Within MACE-MPA-0+D3(BJ) (machine-learned potential), ordered In$_{0.75}$Ga$_{0.25}$Te$_{0.25}$Se$_{0.75}$ in P3m1, No. 156 (-1% uniaxial strain along [11-20]) is found to have a volume of 29.8 Å³ per atom.
WTi$_3$S$_3$Se$_5$ in Pm, No. 6 (+2.25% biaxial strain in the (001) plane) was studied in DFT-PBEsol, where its density of states within about 0.4 eV of the Fermi level equals 0.529 states/eV per atom.
Within GW (G₀W₀@PBE), ordered In$_{0.25}$Al$_{0.75}$N in P3m1, No. 156 is found to have a calculated smallest direct gap of 2.590 eV.
CsCl-type LiHg was studied in rVV10, where its density of states within about 0.2 eV of the Fermi level equals 0.322 states/eV per atom and its mean Fermi velocity equals 11.38 10⁵ m/s.
A freestanding sheet of GaSe (+2% biaxial strain in its plane) was studied in DFT-PBEsol, where its mean distance to the nearest neighbour equals 2.467 Å, its height between the outermost atoms equals 4.740 Å, its shortest distance from Ga to its first shell of neighbours equals 2.444 Å and its longest distance from Ga to its first shell of neighbours equals 2.490 Å.
ZrMoN$_2$ in P$\bar{3}$m1, No. 164 was studied in DFT-PBEsol, where its lowest optical phonon at the zone centre (negative if imaginary) equals 179.6 cm⁻¹.
Y2Sc2InN5 in R3m was studied in PW91, where its calculated smallest direct gap equals 1.252 eV.
ordered Ge$_{0.625}$Si$_{0.375}$ in P3m1, No. 156 (+0.5% uniaxial strain along [11-20]) was studied in DFT-PBE, where its volume equals 22.6 Å³ per atom.
Within revPBE, zinc-blende GaBi in F-43m is found to have a volume of 34.3 Å³ per atom.
paraguanajuatite (Bi$_2$Se$_3$) (+2% biaxial strain in the (0001) plane, other dimensions held) was studied in PBE+D3(BJ), where its mean distance to the nearest neighbour equals 2.928 Å, its shortest distance from Bi to its first shell of neighbours equals 2.886 Å and its longest distance from Bi to its first shell of neighbours equals 3.096 Å.
Within DFT-HSE06, Hf3ZrS8 in P-3m1 is found to have a calculated smallest direct gap of 2.315 eV.
Within DFT-PBEsol, Ba$_2$ZrSnO$_6$ in P4/mmm, No. 123 is found to have a lowest optical phonon at the zone centre (negative if imaginary) of 87.11 cm⁻¹ and a mean electronic relative permittivity of 4.786.